Computed values

Task: estimate the DFT (PBEsol) result for a free-standing 0.83 nm diameter [111] nanowire of cobalt (No. 225) (31 atoms/cell) (remark: a lower magnetic state may have been missed).
Answer: density of states at the Fermi level 0.620 states/(eV atom)

Q: What does RPBE//r²SCAN+rVV10 give for the reaction NH3(g) → N(surface) + 3/2 H2(g) on reconstructed C54 TiSi₂(001) slab with 0.6 N per nm² adsorbed (1.57 nm² slab cell) (remark: not checked against measurements; a rebuilt layer, which a real surface needn't reach)?
A: The mean reaction energy (from zero up to this coverage) is -0.17 eV.

Q: What does r2SCAN meta-GGA give for Ar trapped at a vacancy of Al in AlIr (No. 221) (argon with 8 Ir and 6 Al in its coordination shell) (remark: not checked against measurements; the real crystal is probably full of vacancies, unlike this ideal one; the small cell strains the interstitial, raising its energy)?
A: The binding energy of interstitial Ar to the vacancy (positive if they attract, without zero-point energy) is 7.52 eV and the binding energy of interstitial Ar to the vacancy (positive if they attract, with zero-point energy) is 7.53 eV.

Q: What does r²SCAN+rVV10 on r²SCAN geometries give for an extra Rh atom in phosphosilicate glass with one P to eight Si (q = 0, cell-to-cell mean) (remark: not checked against measurements; the glass is a bond-switching model)?
A: The barrier to migrate 10 Å from its lowest site is 1.57 eV.

Q: What does r2SCAN meta-GGA give for interstitial Mn in IrO2 (P42/mnm) (remark: not checked against measurements)?
A: The solution energy (against bulk Mn) is 0.85 eV.

Q: What does rev-vdW-DF2 give for Ru(hfac)2(CO)2 adsorbed on Ru(0001) precovered with 5.0 O per nm² (1.59 nm² cell, hfac: hexafluoroacetylacetonate)?
A: The net Bader charge on the adsorbate is -1.30 e, the work function change on adsorption is -0.10 eV and the highest harmonic wavenumber of the adsorbate is 3155 cm-1.

Task: estimate the rev-vdW-DF2//r²SCAN+rVV10 result for the reaction GaI3* → GaI3(g) at the added Ga atom (originally bonded to 6 F) on GaF₃(011̄2) with a single GaF₃ unit added (2.01 nm² slab cell) (remark: not checked against measurements; a state may be metastable).
Answer: desorption energy of the etch product 1.62 eV

Task: estimate the PBEsol ΔSCF on HSE06 geometries result for an O atom (bonded to 3 Zn at 1.91 to 2.21 Å and 1 In at 2.17 Å; 3.7 Å from the defect's centre; 2.8 Å into the amorphous InGaZn4O7 from the interface) at an O vacancy with added 2 H (charge +2; 1.4 Å into the amorphous InGaZn4O7 from the interface) in a stack of amorphous HfO2 on amorphous InGaZn4O7 (remark: atoms' shifts narrowly missed their lab check; one small model of the interface; includes a wider rearrangement of the stack; atoms move off their sites).
Answer: core-level O 1s binding-energy shift (relative to the same atom without the defect) 0.20 eV, initial-state part of the O 1s shift (relative to the same atom without the defect) 0.22 eV and final-state (screening) part of the O 1s shift (relative to the same atom without the defect) -0.02 eV

Task: estimate the ωB97M-V/SMD//B3LYP-D4 with no outer waters result for the aqueous species Cd(C₃H₄N₂)₂(H₂O)₄²⁺ (octahedral, singlet, ligand bound by 2 ring N, protonated at ring N ×2; ligand, in any protonation state: imidazole).
Answer: HOMO energy -9.283 eV, LUMO energy (may be a diffuse state) 0.419 eV, continuum solvation energy -728.5 kJ/mol and dipole moment (about the center of mass) 4.08 D

Task: estimate the r²SCAN+rVV10 with PBEsol's Born charges and ε∞ result for rock-salt MgO with 2 Ga on Mg sites and 1 Mg vacancy in a 16-formula-unit supercell (most stable ordering found, relaxed to zero stress, space group I4/mmm, pc axes ordered a ≤ b ≤ c, single domain at 0 K, clamped lattice) (remark: this method missed its lab check; r2SCAN+rVV10 misses the rise in permittivity seen in real (Be,Mg)O films).
Answer: mean static permittivity 11.2, static permittivity along a 9.96, static permittivity along b 9.96 and static permittivity along c 13.7

Task: estimate the rev-vdW-DF2//r²SCAN+rVV10 result for the reaction SiH2(g) + H* → SiH3* (insertion in a surface bond) at a surface N atom on InN(0001̄) with adsorbed H (75% H coverage of the top-layer atoms, lateral cell area 1.30 nm²) (remark: not checked against measurements; a higher saddle may lie on the way; a lower path may exist).
Answer: activation barrier (from the adsorbed state) 3.48 eV and reverse barrier 2.99 eV

Task: estimate the r2SCAN meta-GGA result for tungsten carbide (No. 187) (WC-type phase, hydrostatically compressed to 4 GPa, then sheared along [11̄00] on (0001), other stresses kept at their preload values, stress and strain measured from the preloaded state) (remark: not checked against measurements).
Answer: ideal shear strength (first peak of the true stress) 37.9 GPa and engineering shear strain at the peak stress 15.7 %